HSE06 on r2SCAN geometries predicts that an O atom (bonded to 1 In, 1 Ga and 1 Zn; 3.98 Å from the defect) at interstitial H (charge +1; as a hydroxyl; nearest metals Zn at 2.4 Å, Zn at 2.4 Å, In at 2.6 Å, Zn at 2.7 Å and In at 2.9 Å) in melt-quenched amorphous InGaZnO4 (quench rate 3 K/ps) (remark: such values missed their lab check; a learned potential made the glass) has a ¹⁷O C_Q of 5.77 MHz.